BLYP gives Fe5InAl4 [P4/mmm] a net magnetic moment μ of 0.50 Bohr magnetons per atom.

GGA-PBEsol gives S6Ta3W [R3] a volume of 17.1 Å³ per atom.